At the DD-PBE0 on HSE06 geometries level, Fe on Ti's site in rutile TiO2 in P42/mnm (charge +2, spin 2, about Cs symmetry, nucleus: Ti with 6 O at 1.86 to 2.08 Å, 2.98 Å from the atom with the most spin) (remark: not checked against measurements) shows a ⁴⁷Ti quadrupolar coupling constant of 16.4 MHz.